According to PBE0, KNaAg2C4N4 (P2/m) has a calculated smallest direct gap of 5.376 eV.
At the HSE06 level, Li2NaInCl6 (No. 146) (lattice fixed to that of Li2AgInCl6) shows a calculated smallest direct gap of 5.167 eV.
At the PBEsol+D3 level, Zn3SSe2 (No. 44) shows a calculated smallest direct gap of 1.398 eV.
According to PBE0, ordered AlP0.5Sb0.5 (No. 156) has a calculated smallest direct gap of 1.556 eV.
At the LDA level, SrAl2C2 (No. 164) shows a calculated smallest direct gap of 1.280 eV.
At the HSE06 level, Ti2N2O (No. 139) shows a calculated smallest direct gap of 2.139 eV, a shear modulus (Hill average) of 52.75 GPa, a Young's modulus (Hill average) of 144.9 GPa, an elastic constant C11 of 242.1 GPa, an elastic constant C12 of 190.5 GPa and an elastic constant C13 of 141.2 GPa.
At the HSE06 level, AlB4N5 (No. 119) (ε_[110] = +1%, uniaxial) shows a calculated smallest direct gap of 5.038 eV.
According to SOGGA, ZnAs (No. 61) (ε_[010] = -0.8%, uniaxial) has a calculated smallest direct gap of 0.657 eV.